Simulation summary

r2SCAN+rVV10 gives polar orthorhombic (Pca21) HfO2 with Mg on 3.12% of the cation sites and compensating vacancies on 1.56% of the O sites (clamped to the polar phase's (111) plane at -2% biaxial strain, in its own lowest orientation, one quasi-random Hf31MgO63 cell) an average QTAIM atomic charge of Mg of 1.76 e, an average QTAIM atomic charge of Hf of 2.72 e and an average QTAIM atomic charge of O of -1.37 e.

r2SCAN+rVV10 gives monoclinic (P21/c) ZrO2 with Mg on 3.12% of the cation sites and compensating vacancies on 1.56% of the O sites (clamped to the polar phase's (001) plane at -3% biaxial strain, in its own lowest orientation, one quasi-random Zr31MgO63 cell) an average QTAIM atomic charge of Mg of 1.76 e, an average QTAIM atomic charge of Zr of 2.67 e and an average QTAIM atomic charge of O of -1.34 e.

r2SCAN+rVV10 gives tetragonal (P42/nmc) Hf0.5Zr0.5O2 with Mg on 3.12% of the cation sites and compensating vacancies on 1.56% of the O sites (clamped to the polar phase's (111) plane at -1% biaxial strain, in its own lowest orientation, one quasi-random Zr16Hf15MgO63 cell) (remark: the tetragonal cell is distorted, and is tetragonal only on average) an average QTAIM atomic charge of Mg of 1.77 e, an average QTAIM atomic charge of Hf of 2.73 e, an average QTAIM atomic charge of Zr of 2.70 e and an average QTAIM atomic charge of O of -1.36 e.